DFT results

crystal  symmetry  case  functional  remark  result
Ba1 I4  P-1  (100) face, 11.5 Å film  r²SCAN  -  EA 4.51 eV
As1 Pd5 Zr1  P4/mmm  Ti dopant on a Zr site, 1 in 4  MACE-MPA-0 (machine-learned potential)  -  substitutional energy 0.81 eV
Ir1 Pd3 Pt4  I4/mmm  (100) face, 9.7 Å film  r²SCAN+SOC  doubtful: it includes the strain energy of another functional's geometry  γ_surf 2.09 J m⁻²
C1 Mo2 N1 Ru2  Pm  -  HSEsol  -  average DOS within approximately ±0.4 eV of the Fermi level 0.392 states/eV per atom
Se4 Sn1 Ti1  C2/m  2D slab, 4 layers  rVV10  -  electron work function 5.90 eV
Ba1 Bi2 Mn2  I4/mmm  (101) face, 8.6 Å film  HSE  not the ground state; doubtful: it includes the strain energy of another functional's geometry  γ_surf 0.58 J m⁻²
Mo1 Si8 V2 W1  P2/m  Ti dopant on a vanadium site (site 2 of 2), 1 in 4  GGA-PBEsol  -  average DOS within approximately ±0.4 eV of the Fermi level 0.323 states/eV per atom
Ag4 Cu1 In1  P3m1  (11-20) face, 7.3 Å film  r²SCAN  -  average DOS within approximately ±0.2 eV of the Fermi level 0.336 states/eV per atom